Simulation summary

Formula & Method & Remark & Molar reaction enthalpy ΔrH at T = 298 K [kJ/mol] \\
\hline
the gas-phase oxidative addition RhCp(CO) + CH3OH → RhH(CH3O)Cp(CO) & CCSD(T)//ωB97X-D3(BJ) & the same calculation in ωB97M-V missed its lab check on transition metals' reaction enthalpies & -55.8 \\